Formula & Space group & Case & Functional & Calculated bandgap [eV] \\
\hline
In2SeMoO8 & Cmmm & - & HSE06 & 0.00 \\
InGa2N2As & Imm2 & -0.75% biaxial strain in the (001) plane & HSE06 & 0.00 \\
Tl2BaSn2Te4 & C2/m & +3% uniaxial strain along [010], other dimensions held & HSE06 & 0.92 \\
MgCdZn₂S₄ & P-42m & +2% biaxial strain parallel to (001) & DD-r2SCANH & 3.68 \\